Within B3LYP-D4/C-PCM, the aqueous oxidation of the Ge-Si bond of GeH2(OH)-SiH3 (a cluster model of SiGe) by ClO⁻ (3 further explicit waters, etchant at 1 mol/L, multistep oxidation) (remark: this method missed its lab check; only the oxidant's O transfer was searched, and its Cl transfer may be much faster; ωB97M-V's barriers for Ge and SiGe are far above those from measured etch rates) is found to have a Gibbs free energy at 25 °C of the upper point relative to the lower point (points taken from the ωB97M-V barrier) of 51.4 kJ mol⁻¹.
Within HSE06 on r2SCAN geometries, an extra Au atom in amorphous HfO2 (charge +1, mean over cells) (remark: not checked against measurements; a learned potential made the glass; may be too low, as a lower state was found; a lower path may be missing) is found to have a migration barrier over 10 Å from the lowest-energy site of 3.04 eV.
Within r2SCAN with HSE06 band edges, interstitial Ag in α-TeO2 (space group P41212) (remark: a lower state may be missing; less sure for a partly filled d or f shell; the host's gap may be too narrow) is found to have a trap level Et − Ev (+2/+1) of 0.80 eV, a trap depth Ec − Et (+2/+1) of 3.37 eV, a trap level Et − Ev (+1/−1) of 2.71 eV and a trap depth Ec − Et (+1/−1) of 1.46 eV.
the process e⁻ + B(NCO)3 → B(NCO)2⁻ + NCO (DEA, gas phase) was studied in CCSD(T)//ωB97X-D3(BJ) (remark: not checked against measurements), where its thermodynamic energy threshold E_thr at 0 K equals 4.32 eV.